DFT results

binary-encounter-Bethe (BEB) theory on Hartree-Fock orbitals with an ωB97M-V threshold run on gaseous SiH3(tBu), name: (tert-butyl)silane (remark: not checked against measurements) finished: total electron-impact ionization cross section at 70 eV = 14.8 Å², total electron-impact ionization cross section at 100 eV = 14.3 Å², total electron-impact ionization cross section at 200 eV = 11.1 Å², total electron-impact ionization cross section at 500 eV = 6.40 Å², total electron-impact ionization cross section at 1000 eV = 3.85 Å²